DFT results

* Sr₂Mg₁₂Ag₇ (P6̄): r2SCAN meta-GGA computed E_g 0.00 eV
* Y₂Ag₃ZnAl₄ (P4̄m2): r2SCAN meta-GGA computed E_g 0.00 eV
* ordered K₁.₅Na₀.₅F₃ (C2/c): HSE06 hybrid DFT computed E_g 2.78 eV
* LaMo2B6 (Immm): r2SCAN meta-GGA computed E_g 0.00 eV
* SrNiN (Pnma): HSE06 hybrid DFT computed E_g 1.05 eV
* GdAsO (Imm2): HSE06 hybrid DFT computed E_g 0.00 eV
* PbMnI₄ (C2/m): r2SCAN+U+rVV10 computed E_g 2.89 eV
* C₁₃H₁₂N₄O₃S (P2₁/m): HSE06 hybrid DFT computed E_g 2.50 eV